Simulation summary

one Bi atom on a substrate-free 1H-TaS2 single layer with an isolated S vacancy in the upper atomic plane of S, at the transition state for passing through
functional: rev-vdW-DF2
ΔE_def(sheet): 5.90 eV

lone ruthenium adatom on suspended monolayer 1H-WSe2 with one oxygen dopant replacing an Se atom of the upper face, at the transition state for passing through
functional: r²SCAN+rVV10
ΔE_def(sheet): 6.02 eV

one Re atom on free-standing pristine monolayer 1T-HfS2, at the transition state for passing through
functional: r²SCAN+rVV10
ΔE_def(sheet): 4.96 eV

one Ru atom on unsupported 1T-PtSe2 monolayer with one missing Pt atom, at the transition state for passing through
functional: r²SCAN+rVV10
ΔE_def(sheet): 1.55 eV

single K atom on freestanding graphene with a H-terminated four-atom hole (one C and its three neighbours), one H on each of 6 rim atoms, at the transition state for passing through
functional: r²SCAN+rVV10
ΔE_def(sheet): 1.01 eV

one Ni atom on a substrate-free 1H-MoSe2 single layer with an isolated Se vacancy in the upper atomic plane of Se, at the transition state for passing through
functional: r²SCAN+rVV10
ΔE_def(sheet): 2.21 eV

single Sr atom on freestanding monolayer h-BN with a tetravacancy (one N and its three nearest neighbours missing), at the transition state for passing through
functional: r²SCAN+rVV10
ΔE_def(sheet): 0.48 eV

one Nb atom on free-standing pristine monolayer 1H-WS2, at the transition state for passing through
functional: r²SCAN+rVV10
ΔE_def(sheet): 8.69 eV

one Co atom on free-standing monolayer 1H-WSe2 with O in place of one Se of the upper face, at the transition state for passing through
functional: r²SCAN+rVV10
ΔE_def(sheet): 3.01 eV

one Sb atom on free-standing pristine monolayer 1H-TaS2, at the transition state for passing through
functional: rev-vdW-DF2
ΔE_def(sheet): 6.45 eV

single Au atom on freestanding pristine monolayer ZrS2 in the 1T phase, at the transition state for passing through
functional: r²SCAN+rVV10
ΔE_def(sheet): 3.49 eV

one Sc atom on a substrate-free 1H-NbS2 single layer with an isolated S vacancy in the upper atomic plane of S, at the transition state for passing through
functional: rev-vdW-DF2
ΔE_def(sheet): 4.33 eV

Mn adatom on a free-standing 1T-PtS2 monolayer with a nearest-neighbour S divacancy across the layer, one vacancy in the top and one in the bottom face, at the transition state for passing through
functional: r²SCAN+rVV10
ΔE_def(sheet): 3.76 eV

one Cu atom on free-standing monolayer h-BN with a single B vacancy whose 3 rim atoms are replaced by O, at the transition state for passing through
functional: r²SCAN+rVV10
ΔE_def(sheet): 2.89 eV

one Au atom on free-standing monolayer 1H-NbS2 with one S vacancy in the upper face, at the transition state for passing through
functional: rev-vdW-DF2
ΔE_def(sheet): 3.09 eV

one Sr atom on free-standing monolayer 1H-TaS2 with one S vacancy in the upper face, at the transition state for passing through
functional: rev-vdW-DF2
ΔE_def(sheet): 5.67 eV